Calculated properties

The band of the scissor of GeH2 bonded to two Ge (mixed with the scissor of GeH2 bonded to Ge; one mode per cell) at the reacting site after the step Ge2H6(g) → Ge2H5* + H* (at the two atoms of one dimer (bare Si and bare Ge)) on clean (2 × 1) Si(001) surface (supercell cross-section 2.4 nm²) was studied in rev-vdW-DF2 (remark: the product may have lower forms), where its harmonic frequency ω equals 817 1/cm. The C_B-Mg_B associate in h-BN (P6₃/mmc) (at the measured lattice, charge +1, spin 1/2, about C1 symmetry, nucleus: N with 3 B at 1.44 to 1.45 Å, 2.41 Å from the atom with the most spin) was studied in DFT-HSE06, where its p contribution to the site's PAW-sphere spin magnetisation equals 0.028 electrons. The band of the torsion of OH bonded to Si (one mode per cell) at the reacting site after the step O-H* + SiMe3(OEt) → O-SiMe2(OEt)* + CH4 on α-cristobalite SiO2(101) with 4.9 single silanols per nm² (1.6 nm² cell) was studied in rev-vdW-DF2 (remark: not checked against measurements; the product may have lower forms; less sure, as it couples to atoms that were held), where its absolute IR intensity A per cell (E-field perpendicular to the surface) equals 4.1 km/mol. Within r²SCAN with semicore states, an O atom (bonded to 2 In and 2 Ga at 1.91 to 2.19 Å) in amorphous ternary oxide containing indium and gallium in a mole ratio of 1 to 5 (pristine, quenched model 6) (remark: such values missed their lab check; a learned potential made the glass) is found to have a C_Q(¹⁷O) of 3.94 MHz. Within DFT-r2SCAN, an ordered alloy with sulfur at a site fraction x = 1/16 on the germanium sublattice of Ge (Fd3̄m) (cell formula Ge₁₅S, SG R3m, charge 0) (remark: good to about 1 Å³) is found to have a ΔV per S atom vs. the undoped host of 5.8 Å^3. an interstitial H atom near the interface of Si₃N₄ with GaN(11̄00) (1.3 Å into the amorphous Si3N4 from interface 2, bonded to 1 N at charge +1, bonded to 1 Si at charge -1, Fermi level at the VBM of GaN, against H2 molecules) was studied in DFT-r2SCAN (remark: one site in one model; its depth differs with its charge; not checked against measurements), where its E_form(q = +1) equals -2.65 eV. aqueous Sn-O scission with HF as the etching species (Sn(OH)₂F-OSn(OH)₃ cluster for SnO₂) (3 additional explicit waters, etchant concentration 1 mol L⁻¹, via initial coordination of the entering ligand to the metal, not the lowest route located) was studied in ωB97M-V/C-PCM//B3LYP-D4 (remark: this method missed its lab check; the metal has fewer neighbors than in many solids, so may react far more easily than its film; the metal may hold too few waters; ωB97M-V's barriers on metals are below measured ones; forms with a further bridge, which can be much lower, were left out), where its Gibbs free energy of activation ΔG‡ at 25 °C for the greatest climb from the reactants or any previously reached minimum equals 81.4 kJ mol⁻¹. Within DFT-r2SCAN, the Al_Y-N_O associate in bixbyite Y₂O₃ (charge +3, C1 symmetry, local vibrational mode: the 6th highest of 6) (remark: its lab check passed, but had no case like this; may lie within the host's longitudinal optical band) is found to have a harmonic frequency ω of 629 1/cm. Within r²SCAN with semicore states, an O atom (bonded to 1 Ga and 3 Zn at 1.97 to 2.00 Å) in amorphous ternary oxide containing gallium and zinc in a mole ratio of 1 to 5 (pristine, quenched model 6) (remark: such values missed their lab check; a learned potential made the glass; the sign means little, as η is near 1) is found to have a C_Q(¹⁷O) of 2.87 MHz. Within r²SCAN with half a core hole, an O atom (neighbours In at 2.13 Å (which has 5 O), In at 2.14 Å (5 O), In at 2.14 Å (5 O), In at 2.38 Å (6 O)) in amorphous In-Zn oxide (In:Zn = 2:1) (defect-free, quenched sample 7, rearranged to a lower form, 1 eV broadening, energy scale calibrated to ZnO's measured peak) (remark: not checked against measurements; a learned potential made the glass) is found to have an O K-edge absorption cross section at the 1st of 3 peaks of 1.24 Mb, a X-ray absorption cross-section σ at the 2nd of 3 O K-edge peaks of 0.93 Mb and an O K-edge NEXAFS cross section at the 3rd of 3 maxima of 0.41 Mb. the aqueous oxidation of the Si-C bond of Si(OSiH3)(OH)2-CH3 (a cluster model of a low-k organosilicate) by H2O2 (3 further explicit waters, etchant at 1 mol/L, multistep oxidation) was studied in ωB97M-V/SMD//B3LYP-D4 (remark: this method missed its lab check; probably too high, as this functional overestimates saddles with a long O-O bond), where its ΔE(TS2) relative to separated reactants, C-O formation with Si-C and O-O cleavage equals 107.2 kJ mol⁻¹. N on Si's site with added H near the interface of nitrided SiO2 on 4H-SiC(11-20) (d = 2.3 Å into 4H-SiC from interface 1) was studied in DFT-HSE06 (remark: one site in one model; this method missed its lab check), where its isotropic C1̄3 hyperfine parameter of the atom with the largest spin population, charge -1 equals 153.6 MHz. An O atom (bonded to 1 In, 1 Ga and 2 Zn at 1.84 to 2.21 Å) in amorphous 1:1:2 indium-gallium-zinc oxide (pristine, quenched model 8) was studied in r²SCAN with semicore states (remark: such values missed their lab check; a learned potential made the glass), where its C_Q(¹⁷O) equals 3.80 MHz. The reaction O-H* + O-La(iPrCp)2* → (O)2La(iPrCp)* + iPrCpH (later ligand exchange; following O-H* + La(iPrCp)3 → O-La(iPrCp)2* + iPrCpH; the grafted La is bonded to one O and two OH of the surface) on hydroxylated (0001) slab of hexagonal La₂O₃ bearing 10.0 OH per square nanometer of surface (periodic surface cell, 1.20 nm²) was studied in HSE06-D3(BJ)//r²SCAN+rVV10 (remark: not checked against measurements), where its ΔE to the non-interacting products (reaction energy) equals 2.08 eV, its reaction energy to separated products at the most favourable site found equals 2.02 eV, its energy change of reaction up to the adsorbed products equals 0.90 eV and its product desorption energy equals 1.18 eV. Within harmonic transition-state theory on RPBE//rev-vdW-DF2, the reaction SiH(CH3)3* → Si(CH3)3* + H* on Mo(110) precovered with 10.7 Si per nm² (1.12 nm² cell) (remark: may be too fast, as any rise to the separated fragments isn't counted; the reactant is unbound in this method, so this means little) is found to have a base-10 logarithm of the forward reaction rate constant in s⁻¹ at 200 °C of 9.7, a base-10 logarithm of the forward reaction rate constant in s⁻¹ at 300 °C of 10.1 and a base-10 logarithm of the forward reaction rate constant in s⁻¹ at 400 °C of 10.4. Within DFT-PBEsol, interfacial Ru in the Mo(110)/N-TiN(111) coincidence interface (N-terminated TiN) (1 solute per 0.98 nm², 14:13 surface unit cell match, twist angle 0.8°, TiN strain 0.2% and -2.7%) (remark: the same calculation in r2SCAN missed its lab check; an idealized interface, with no sites tried inside the TiN; the fracture surfaces are metastable) is found to have a solute-induced change in the work of separation per solute atom in the Rice-Wang model, solute on the Mo side after fracture (negative = embrittling) of -0.33 eV. N on O's site near the interface of amorphous Al2O3 on amorphous InGa3Zn2O8 (0.2 Å into the amorphous InGa3Zn2O8 from interface 1, at a site bonded to 1 Al + 1 Ga + 1 Zn) was studied in DFT-r2SCAN (remark: one site in one model; a metastable level in HSE06; the glass itself may hold the carrier; not converged with the cell's size; the same calculation in HSE06 missed its lab check), where its E(+1/0) − E_V, with E_V of amorphous InGa₃Zn₂O₈ equals 0.89 eV. the reaction of TiI₄(g) with 2 SiHCl₃(g) and 4 H₂(g) to give TiSi₂(s), 6 HCl(g) and 4 HI(g) was studied in ωB97M-V with measured sublimation enthalpies and rev-vdW-DF2's formation energy of the solid (remark: this method missed its lab check), where its reaction enthalpy ΔH at T = 298 K equals 5.93 eV. Within r²SCAN+rVV10, a ferroelectric o-phase (Pca21) Hf₀.₅Zr₀.₅O₂ (001) layer between two grounded Mo (110) contacts (8 cation planes thick, ordered alloy, bcc Mo strained to fit the film, abrupt single-domain model, polarization counted from cubic fluorite, polarized from bottom to top, with one O vacancy between cation planes 7 and 8 from the bottom, on a site that is threefold in the bulk, one per 79 Å², neutral cell, planes counted from the interface that the polarization points away from) (remark: not checked against measurements) is found to have a defect-induced Δ(E_band − E_F) in cation plane 7 of -0.10 eV and a defect-induced Δ(E_band − E_F) in cation plane 8 of 0.06 eV. Within collision-limit rate theory on ωB97M-V//ωB97X-D3(BJ), the gas-phase ligand exchange CuI + BCl3 → CuCl + BCl2I (remark: not checked against measurements; no saddle was found, and the real rate may be far lower) is found to have a log₁₀ of an upper limit to the reaction efficiency per collision at 100 °C in the high-pressure limit of -9.4, a log₁₀ of an upper limit to the reaction efficiency per collision at 200 °C in the high-pressure limit of -7.3, a log₁₀ of an upper limit to the reaction efficiency per collision at 300 °C in the high-pressure limit of -5.9 and a log₁₀ of an upper limit to the reaction efficiency per collision at 400 °C in the high-pressure limit of -4.9. the gas-phase reaction Al(CH3CH(CH3)O)(CH3)2 + Si(OH)2(OSiH3)2 → Al(OSi(OH)(OSiH3)2)(CH3)2 + CH3CH(CH3)OH (second reactant: a molecular model of a geminal silanol; surface modeled: silica) was studied in ωB97X-D3(BJ) (remark: the new group bends back onto the metal, which a surface may not allow), where its Al–O Mayer bond order in the first product (new bond) equals 0.83. Within G0W0@ωB97X-D3(BJ)//ωB97X-D3(BJ), gaseous ZrI4 (name: zirconium tetraiodide) (remark: not checked against measurements) is found to have a vertical ionization energy from occupied level 7 (counted from the HOMO, degenerate levels as one) of 21.1 eV and a vertical ionization energy from occupied level 8 (counted from the HOMO, degenerate levels as one) of 38.2 eV. An O atom (bonded to 1 In and 2 Ga; to 2 In and 2 Ga without the defect; 3.39 Å from the defect) at interstitial H (charge +1; as a hydroxyl; nearest metals Ga at 2.3 Å, In at 2.6 Å, In at 2.7 Å, In at 2.9 Å and In at 2.9 Å) in amorphous 2:3:1 indium-gallium-zinc oxide was studied in LAK on r²SCAN geometries (remark: such values missed their lab check; a learned potential made the glass; the sign means little, as η is near 1), where its C_Q(¹⁷O) equals -4.12 MHz. the gas-phase abstraction Rh(C5H4Et)(CO)2 + CH₃ -> Rh(cyclo[C(CHCH₃)CHCHCHCH])(CO)₂ + CH₄ was studied in ωB97M-V//ωB97X-D3(BJ) (remark: this method missed its lab check on transition metals' reaction enthalpies), where its reaction enthalpy ΔH_r (298 K) equals -69.3 kJ mol⁻¹, its Gibbs free energy of the products relative to the reactants at 100 °C and 1 bar equals -69.5 kJ mol⁻¹, its Gibbs free energy of the products relative to the reactants at 200 °C and 1 bar equals -69.2 kJ mol⁻¹, its Gibbs free energy of the products relative to the reactants at 300 °C and 1 bar equals -68.8 kJ mol⁻¹ and its Gibbs free energy of the products relative to the reactants at 400 °C and 1 bar equals -68.4 kJ mol⁻¹. Within a mean-field microkinetic model on r²SCAN+rVV10//rev-vdW-DF2 (worse than guessing on published processes), thermal ALD of Ir on Ir(211) from Ir(MeCp)(chd), then N2H4 (doses: 10 Pa for 2 s then 100 Pa for 10 s, with 5 s purges, chd: 1,3-cyclohexadiene) (remark: this model missed its lab check; every site acts as a step edge in the model; the precursor already loosens a ligand as it lands; the model has no sink for the precursor's carbon, so any that stays limits growth; self-limited growth, with solid C favoured; growth that counts as self-limited may still rise with the dose) is found to have a net GPC (Ir, 300 °C) of 3.4 atoms/nm². a vacancy of Sn beside an adatom of H in free-standing monolayer 1T-SnS2 was studied in DFT-HSE06 (remark: such sites, shapes and spins missed their lab check), where its height of hydrogen above the surface atomic plane of the 2D layer (charge state -2) equals 0.85 Å and its Bader (QTAIM) charge of the H atom, q = -2 equals 0.00 e. Within PBE0-D3(BJ) on r²SCAN+rVV10 geometries, the reaction Si-H + HCl → Si-Cl + H2 of one molecule with one Si-H bond in hydrogenated amorphous silicon carbonitride (SiCN:H) with 21% H (modelled as Si46N32C26H28) (at one 1.49 Å bond picked as typical, with the attacked Si bonded to 1 H, 1 N and 2 C, and the leaving H to 1 Si) (remark: not checked against measurements; the glass is a bond-switching model; other bonds change too; this glass's gap and easiest reactions may be those of defects) is found to have an E(pre-reaction complex) − E(empty glass) − E(free molecule) of 0.65 eV. An In atom (bonded to 6 O; 2.48 Å from the defect) at an O vacancy (charge +2; the missing O was bonded to 3 In and 1 Zn; nearest metals In at 2.3 Å, In at 2.3 Å, Zn at 2.5 Å, In at 2.5 Å and Ga at 3.4 Å) in amorphous 3:2:1 indium-gallium-zinc oxide was studied in DFT-r2SCAN (remark: not checked against measurements; a learned potential made the glass; includes a lasting rearrangement of the glass; without the cell's charged background, about 0.2 eV higher per unit of positive charge; with the core hole its sign may differ), where its ΔE_B(In 1s, initial state) with respect to the pristine-film In average equals -0.19 eV and its defect-induced initial-state shift in the In 1s binding energy of the same atom equals 0.08 eV. Within r²SCAN+rVV10, La/Ta co-substituted Pca2₁ Hf₀.₅Zr₀.₅O₂ (La on 6.25% of cation sites, Ta on 6.25% of cation sites) (film orientation (001), biaxial strain 0%, one Hf₁₄Zr₁₄La₂Ta₂O₆₄ SQS, switching path: uniform, via tetragonal) is found to have a volume per cation at the transition state of 34.15 Å^3 and a theoretical bandgap energy (at the transition state) of 4.33 eV. Within transition-state theory with Eckart tunneling on ωB97M-V//ωB97X-D3(BJ), the gas-phase insertion TaH3Cp2 + SiHCl → TaH2(SiH2Cl)Cp2 (remark: this method missed its lab check on rates; in ωB97M-V at 300 °C it's limited by collisions, so only an upper bound; overstated, as the saddle lies below the reactants; may be far slower at low pressure) is found to have a log₁₀[k_∞(100 °C)/(cm³ molec⁻¹ s⁻¹)] of -9.5, a log₁₀[k_∞(200 °C)/(cm³ molec⁻¹ s⁻¹)] of -9.5, a log₁₀[k_∞(300 °C)/(cm³ molec⁻¹ s⁻¹)] of -9.4 and a log₁₀[k_∞(400 °C)/(cm³ molec⁻¹ s⁻¹)] of -9.5. Within r²SCAN+rVV10, the reaction Cl* → Cl(g) (desorption of a radical) at a surface In atom on otherwise clean InP(110) (a neighbouring P bears nothing, 1.47 nm² cell) (remark: not checked against measurements) is found to have a desorption energy of 2.53 eV. Within RPBE//r²SCAN+rVV10, the reaction Ge(hfac)2* + Hhfac(g) → Ge(hfac)3* + H* (on O) at a top Ge atom (originally bonded to 5 O) on clean rutile GeO₂(110) surface (1.43 nm^2 surface supercell) (remark: not checked against measurements; a state may be metastable; crowded by its periodic images; sensitive to the slab's thickness) is found to have a ΔE_uptake of the ligand of 0.33 eV.